Computed values

Calculations on hexagonal LaHSe (P-6m2) with DFT (r2SCAN) yield a calculated band gap of 2.3 eV. Calculations on TaGa3 (I4/mmm) with phonons alone in r2SCAN, at 300 K yield a mean free path of electrons at 300 K in r2SCAN of 22.2 nm.